Computed values

Within r²SCAN + SOC, K₄O₅Se₂V₂ in C2/m is found to have a valence spin splitting of 0.00 meV, a valence spin splitting coefficient α of 0.00 eV Å, a conduction spin splitting of 0.00 meV and a conduction spin splitting coefficient α of 0.00 eV Å.
Within r²SCAN + SOC, Cs₄RbF₅ (cesium rubidium fluoride) in I4/m is found to have a valence spin splitting of 0.00 meV, a valence spin splitting coefficient α of 0.00 eV Å, a conduction spin splitting of 0.00 meV and a conduction spin splitting coefficient α of 0.00 eV Å.
Within r²SCAN + SOC, CuLa₃O₂Se₃ in Pnma is found to have a valence spin splitting of 0.00 meV, a valence spin splitting coefficient α of 0.00 eV Å, a conduction spin splitting of 0.00 meV and a conduction spin splitting coefficient α of 0.00 eV Å.
Within r²SCAN + SOC, IrGeP in Pmn21 is found to have a valence spin splitting of 0.00 meV and a conduction spin splitting of 62 meV.